First-principles data

[r2SCAN] alpha-lithium aluminum hydride (P2_1/c): formation energy from the elements = -0.20 eV atom⁻¹ [experiment: formation enthalpy -117 kJ/mol (monoclinic, 298.15 K)]